First-principles data

r²SCAN gives melt-quenched amorphous Si$_{0.6}$Al$_{0.21}$Zr$_{0.1}$B$_{0.09}$O$_{1.439}$N$_{0.274}$ (remark: a learned potential made the glass) a low-frequency dielectric constant of 6.25.
r²SCAN gives melt-quenched amorphous Ga$_{10}$Ge$_{32}$Se$_{58}$ (remark: a learned potential made the glass) a low-frequency dielectric constant of 14.6.
r²SCAN predicts that melt-quenched amorphous Hf$_{0.85}$Zr$_{0.09}$Sc$_{0.06}$O$_{0.788}$N$_{0.788}$ (remark: a learned potential made the glass) has a low-frequency dielectric constant of 25.3.
r²SCAN predicts that melt-quenched amorphous In$_{10}$Ge$_{8}$As$_{50}$Se$_{32}$ (remark: a learned potential made the glass) has a low-frequency dielectric constant of 16.2.
r²SCAN gives melt-quenched amorphous Si$_{0.55}$Al$_{0.4}$B$_{0.05}$O$_{0.851}$N$_{0.616}$ (remark: a learned potential made the glass) a low-frequency dielectric constant of 7.36.
r²SCAN gives melt-quenched amorphous 74ZnO·20HfO$_{2}$·6SnO$_{2}$ (remark: a learned potential made the glass) a low-frequency dielectric constant of 14.7.
r²SCAN gives melt-quenched amorphous Al$_{0.5}$Hf$_{0.5}$O$_{1.273}$N$_{0.318}$ (remark: a learned potential made the glass) a low-frequency dielectric constant of 15.3.
r²SCAN gives melt-quenched amorphous 29.4Ga$_{2}$O$_{3}$·52.9ZnO·17.6In$_{2}$O$_{3}$ (remark: a learned potential made the glass) a low-frequency dielectric constant of 13.0.
r²SCAN gives melt-quenched amorphous 27.4Ta$_{2}$O$_{5}$·54.8ZrO$_{2}$·17.8TiO$_{2}$ (remark: a learned potential made the glass) a low-frequency dielectric constant of 20.9.
r²SCAN predicts that melt-quenched amorphous 25Al$_{2}$O$_{3}$·45HfO$_{2}$·30SrO (remark: a learned potential made the glass) has a low-frequency dielectric constant of 14.0.
r²SCAN gives melt-quenched amorphous 42.5Al$_{2}$O$_{3}$·33.3SiO$_{2}$·12.5Y$_{2}$O$_{3}$·11.7La$_{2}$O$_{3}$ (remark: a learned potential made the glass) a low-frequency dielectric constant of 11.0.
r²SCAN predicts that melt-quenched amorphous Si$_{0.65}$La$_{0.35}$O$_{0.482}$N$_{0.895}$ (remark: a learned potential made the glass) has a low-frequency dielectric constant of 15.5.
r²SCAN predicts that melt-quenched amorphous Ge$_{37}$As$_{28}$Te$_{5}$Se$_{30}$ (remark: a learned potential made the glass) has a low-frequency dielectric constant of 18.1.
r²SCAN predicts that melt-quenched amorphous 71SnO$_{2}$·20WO$_{3}$·9GeO$_{2}$ (remark: a learned potential made the glass) has a low-frequency dielectric constant of 13.7.
r²SCAN gives melt-quenched amorphous As$_{38}$Sb$_{21}$Te$_{27}$Se$_{14}$ (remark: a learned potential made the glass) a low-frequency dielectric constant of 30.2.
r²SCAN predicts that amorphous Ta60Hf31Al9 oxide (remark: a learned potential made the glass) has a low-frequency dielectric constant of 17.4.
r²SCAN gives melt-quenched amorphous Hf$_{0.64}$Sc$_{0.28}$Al$_{0.08}$O$_{1.279}$N$_{0.361}$ (remark: a learned potential made the glass) a low-frequency dielectric constant of 20.3.
r²SCAN predicts that amorphous Si74P19Ge7 oxide (remark: a learned potential made the glass) has a low-frequency dielectric constant of 3.88.
r²SCAN gives melt-quenched amorphous 18.3Y$_{2}$O$_{3}$·28.4SiO$_{2}$·28.4ZrO$_{2}$·24.9HfO$_{2}$ (remark: a learned potential made the glass) a low-frequency dielectric constant of 15.6.
r²SCAN predicts that melt-quenched amorphous 37.9La$_{2}$O$_{3}$·62.1ZrO$_{2}$ (remark: a learned potential made the glass) has a low-frequency dielectric constant of 25.7.
r²SCAN predicts that melt-quenched amorphous Si$_{0.62}$B$_{0.27}$Ca$_{0.11}$O$_{1.298}$N$_{0.305}$ (remark: a learned potential made the glass) has a low-frequency dielectric constant of 5.53.
r²SCAN predicts that melt-quenched amorphous 50GeO$_{2}$·36.4TiO$_{2}$·8Ta$_{2}$O$_{5}$·5.7La$_{2}$O$_{3}$ (remark: a learned potential made the glass) has a low-frequency dielectric constant of 14.0.
r²SCAN predicts that melt-quenched amorphous 63.9Al$_{2}$O$_{3}$·23TiO$_{2}$·13.1HfO$_{2}$ (remark: a learned potential made the glass) has a low-frequency dielectric constant of 11.6.
r²SCAN gives melt-quenched amorphous 47.1In$_{2}$O$_{3}$·42.6SnO$_{2}$·10.3ZrO$_{2}$ (remark: a learned potential made the glass) a low-frequency dielectric constant of 16.7.